## Al(N(CH3)2)2Cl adsorbate on the (110) face of RhAl terminated by aluminum and rhodium
rev-vdW-DF2 results
shortest bond from adsorbate Al to surface Rh: 2.45 Å
shortest bond from adsorbate Al to surface Al: 2.94 Å
shortest bond from adsorbate N to surface Al: 2.05 Å
Al-N bond length within the adsorbate: 1.99 Å
longest C-N bond length within the adsorbate: 1.49 Å
Al-Cl bond length within the adsorbate: 2.17 Å

## Al(hfac)(CH3)2 adsorbed on Rh(211), hfac: hexafluoroacetylacetonate
rev-vdW-DF2 results
remark: some starts fell apart, so it may be short-lived
shortest bond from adsorbate Al to surface Rh: 2.52 Å
shortest bond from adsorbate C to surface Rh: 2.14 Å
shortest bond from adsorbate O to surface Rh: 2.12 Å
longest Al-C bond length within the adsorbate: 2.34 Å
longest O-C bond length within the adsorbate: 1.41 Å
longest C-C bond length within the adsorbate: 1.53 Å